SevenNet-l3i5 (machine-learned potential) predicts that Co2PtPd in P4mm has a lowest optical phonon frequency at Γ (imaginary shown as negative) of 34.44 cm-1.
PBE0@PBE gives NbO5Ta in Cmmm, #65 a calculated E_gap of 3.8 eV.
MEAM (force field) predicts that CoFeNi2 in Pmmm, #47 (remark: not the ground state) has an arithmetic mean of the Voigt and Reuss shear moduli of 87.24 GPa, a VRH Young's modulus of 227.7 GPa and an ω_max(Γ) of the simulation cell of 292.1 cm-1.
PBE predicts that CoSSb in P213, #198 (ε_[001] = -1.5%, uniaxial) has a ρ_calc of 7.154 g/cm³, an average distance from each atom to its closest neighbor of 2.372 angstrom, a shortest bond length from Sb to its first coordination sphere of 2.507 angstrom, a longest Sb–neighbour distance in the first coordination sphere of 2.536 angstrom and an avg. transverse strain εT of 0.247 %. Experiment gives CoSSb (ullmannite type, high-pressure modification, P213) a density of 7.08 g/cm³ (298 K, X-ray density).